{"compound": "AgCu2PS4", "space_group": "Pmn2_1", "system": "cobalt replacing silver, 1 out of 4", "method": "DFT-HSE06", "remark": "doubtful: it includes the strain energy of another functional's geometry", "substitution energy [eV]": -0.30}